Simulation summary

DFT-r2SCAN run on BaCe2O4 in Pnma finished: bulk modulus = 95 GPa
DFT-r2SCAN run on Zr5N3 in C2/c finished: bulk modulus = 186 GPa
r2SCAN+rVV10 run on corundum-type Mg4Nb2O9 finished: bulk modulus = 164 GPa
r2SCAN+rVV10 run on Al2TeS2 in I41md finished: bulk modulus = 33 GPa